A Si dangling bond (backed by three Si, a centre of the Pb family) near the interface of HfO2/SiO2/Si(110) (0.6 Å inside the Si from interface 4, where its bottom (110) surface meets SiO2) was studied in TASK (remark: one site in one model; shallow levels aren't counted), where its charge state of lowest formation energy with EF at the silicon valence band edge equals 0.00 e and its charge state of lowest formation energy at the Si conduction band minimum equals -1 e.
Within DFT (r2SCAN), a Si monovacancy near the interface between Si3N4 and Si(111) (depth 0.7 Å in Si (interface 1), 1 N + 3 Si coordination) (remark: one site in one model; shallow levels aren't counted; a nearby site is lower; a lower state of another sort isn't counted; the defect moves or rebonds away from this site; includes a wider rearrangement of the stack) is found to have a charge state of lowest formation energy with EF at the silicon valence band edge of 2 e and a charge state of lowest formation energy at the Si conduction band minimum of -1 e.
interstitial H near the interface of ZrO2/SiO2 on Si(001) (1.3 Å into the amorphous SiO2 from interface 1, the upper (001) face of Si against SiO2, bonded to 1 O at charge +1, bonded to 1 Si at charge -1) was studied in hybrid DFT (HSE06) (remark: one site in one model; shallow levels aren't counted; its rebonding leaves an atom further out short of a bond; its depth differs with its charge), where its charge state of lowest formation energy with EF at the silicon valence band edge equals 1 e and its charge state of lowest formation energy at the Si conduction band minimum equals -1 e.
oxygen vacancy (V_O) in the vicinity of the Si2N2O/Si(001) interface (a-Si2N2O side, 1.8 Å from interface 2, site with 2 Si nearest neighbors) was studied in hybrid DFT (HSE06) (remark: one site in one model; shallow levels aren't counted; the defect moves or rebonds away from this site; its rebonding leaves an atom further out short of a bond), where its charge state of lowest formation energy with EF at the silicon valence band edge equals 1 e.
Within HISS, an O vacancy with added F near the interface of SiO2 on Si(001) (model 3) (0.3 Å into the Si from interface 1) (remark: one site in one model; shallow levels aren't counted) is found to have a charge state of lowest formation energy with EF at the silicon valence band edge of 1 e and a charge state of lowest formation energy at the Si conduction band minimum of -1 e.
a regular Si-Si bond with an added F atom near the Si4O5N2/Si(001) interface (z = 0.1 Å into amorphous Si4O5N2, with z = 0 at interface 2) was studied in HISS (remark: one site in one model; shallow levels aren't counted; the defect moves or rebonds away from this site; includes a wider rearrangement of the stack; its depth differs with its charge), where its charge state of lowest formation energy with EF at the silicon valence band edge equals 1 e and its charge state of lowest formation energy at the Si conduction band minimum equals -1 e.
an O vacancy near the interface of Al2O3 on Si(001) (5.3 Å into the amorphous Al2O3 from interface 2, the lower (001) face of Si against Al2O3, at a site bonded to 3 Al) was studied in DFT (r2SCAN) (remark: one site in one model; shallow levels aren't counted; includes a wider rearrangement of the stack; a lower structure may be missing), where its charge state of lowest formation energy with EF at the silicon valence band edge equals 2 e and its charge state of lowest formation energy at the Si conduction band minimum equals 0.00 e.
an O vacancy with added H near the interface of HfO2 on Si(001) (2.7 Å into the amorphous HfO2 from interface 1, the upper (001) face of Si against HfO2) was studied in hybrid DFT (HSE06) (remark: one site in one model; shallow levels aren't counted; the passivant doesn't stay bonded at the defect; a nearby site is lower; a lower state of another sort isn't counted; includes a wider rearrangement of the stack; its depth differs with its charge), where its charge state of lowest formation energy with EF at the silicon valence band edge equals 3 e and its charge state of lowest formation energy at the Si conduction band minimum equals 1 e.